Rb3LuSc2Po6 [C2/m]; r2SCAN+D3(BJ)-ATM+SOC; volume 37.0 Å³/atom
CoZr2Ge(100) surface [P21/m, #11], film 10.1 angstroms in thickness; r2SCAN meta-GGA; density of states within about 0.2 eV of the Fermi level 0.687 states/eV per atom
hcp Cd [P63/mmc, #194], neutral H interstitial (H_i), 36-atom simulation cell; r2SCAN meta-GGA; density of states within about 0.4 eV of the Fermi level 0.251 states/eV per atom
SnInSb [P3m1, #156]; r2SCAN meta-GGA; lattice constant a 4.325 Å; lattice constant c 5.495 Å
Zr2Hf3S8Te2 [Cm, #8], free-standing 2D crystal, 1 monolayer; HSE06+D3; calculated band gap 0.63 eV
Ge2SeTe [Pmc21, #26], free-standing 2D crystal, 4-layer-thick film; r2SCAN+rVV10 (remark: doubtful: the cells may differ in a second way, such as a distortion that only some of them made, so their differences needn't come from the stated change); cleavage energy 0.64 J/m2
Sc3Pd12Sb [P4/mmm]; SG4; density of states within about 0.4 eV of the Fermi level 0.564 states/eV per atom
Ti5InBi2 [I4/mcm], (100) surface, 10.6 Å film; DFT-LDA (remark: doubtful: it includes the strain energy of another functional's geometry); surface energy 1.59 J/m2
GaCu2RuSc4 [R-3m, #166], Ge-for-Ga substitution (Ge_Ga), 1 in every 4 substituted; DFT (PBEsol); substitution energy -0.45 eV
Pt2MoSi2Ge(110) surface [Pmc21, #26], film 9.8 angstroms in thickness; TM; density of states within about 0.2 eV of the Fermi level 0.394 states/eV per atom
Hf3C2N [P-3m1]; PET-OMAD-S (machine-learned potential); shear modulus (Hill average) 169.0 GPa; Young's modulus (Hill average) 410.8 GPa; elastic constant C11 458.7 GPa; elastic constant C12 123.2 GPa; elastic constant C13 143.4 GPa; elastic constant C33 431.1 GPa
Co2NiCu5 [Pmm2]; DFT (PBEsol); density of states within about 0.4 eV of the Fermi level 0.786 states/eV per atom; spin polarisation near the Fermi level -40.42 %; largest spin moment on one atom 1.617 μB
Sr2ZnAl3 [Cm], (010) surface, 11.7 Å film; PET-OMat-S (machine-learned potential); surface energy 0.73 J/m2
Ti2Cr [I4/mmm], (101) surface, 5.8 Å film; r2SCAN meta-GGA; work function 3.37 eV
Sn4Ni2Pd(001) surface [C2/m, #12], film 10.1 angstroms in thickness; SG4; work function 4.20 eV
RhSb [Pnma]; r2SCAN meta-GGA; energy of formation -0.52 eV/atom
Ni3CoTi4Si4 [Pm, #6]; r2SCAN meta-GGA; density 5.768 g/cm³; mean distance to the nearest neighbour 2.379 Å; lattice constant a 6.128 Å; lattice constant b 3.642 Å; lattice constant c 6.951 Å; β of the conventional cell 90.29 °
Si4GeSn3 [P3m1], In substituting for Sn (site 1 of 3), 16.7% In; MS2; density of states within about 0.4 eV of the Fermi level 0.152 states/eV per atom
Ni2Rh2AsP [P4mm, #99], Co-for-As substitution (Co_As), 1 in every 4 substituted; AM05; density of states within about 0.4 eV of the Fermi level 0.606 states/eV per atom; spin polarisation near the Fermi level -31.73 %; net spin moment of the cell 4.171 μB; largest spin moment on one atom 2.155 μB
Na3Ca2TaO6 [Fddd], N substituting for O (site 1 of 2), 1 in 12; r2SCAN meta-GGA; substitution energy 5.55 eV
Sc8As3Te4S [R-3m], neutral Sc vacancy (next to 3 As and 3 Te), 32-atom cell; r2SCAN meta-GGA; density of states within about 0.4 eV of the Fermi level 0.415 states/eV per atom
Al2ReMn3 [Amm2, #38]; r2SCAN meta-GGA; mean distance from Re to its 8 nearest neighbours 2.507 Å
SnMg2SiP4(100) surface [I-4, #82], film 8.7 angstroms in thickness; HSE06 hybrid DFT; surface energy 1.03 J/m2
AgRuScY(110) surface [P4mm, #99], film 9.3 angstroms in thickness; DFT (PBEsol); work function 3.70 eV
HfTi2NbN4 [P4mm]; BEEF-vdW; density of states within about 0.4 eV of the Fermi level 0.427 states/eV per atom
Nb2PdS6 [C2/m, #12], neutral vacancy on the S sublattice (V_S) (site 1 of 3), 27-atom supercell, referenced to the pure elements; optB88-vdW (remark: doubtful: it includes the strain energy of another functional's geometry); defect formation energy 2.61 eV
Cu3Ag(100) surface [P4/nmm, #129], film 4.1 angstroms in thickness; DFT (PBEsol); calculated band gap 0.00 eV
Au4Pd4RuBa3 [P2, #3]; DFT (PBEsol); density of states within about 0.4 eV of the Fermi level 0.623 states/eV per atom
MoTiV2O8 [Cmm2, #35], N-for-O substitution (N_O) (site 3 of 4), 1 in every 16 substituted; r2SCAN+D3(BJ)-ATM (remark: doubtful: it includes the strain energy of another functional's geometry); substitution energy 3.42 eV
CoRh2Cr(100) surface [I4/mmm, #139], film 3.7 angstroms in thickness; HSE06 hybrid DFT; density of states within about 0.2 eV of the Fermi level 0.450 states/eV per atom; spin polarisation near the Fermi level -12.50 %; largest spin moment on one atom 3.675 μB
delafossite YCuO2 [R-3m], Si substituting for O, 6.25% Si; r2SCAN meta-GGA (remark: doubtful); calculated widest gap near the Fermi level 0.735 eV; vs experimental value: undoped YCuO2 (phase not stated): optical gap 3.5 eV
ZnNiPtHf(100) surface [I-4m2, #119], film 7.9 angstroms in thickness; DFT (PBEsol); surface energy 2.03 J/m2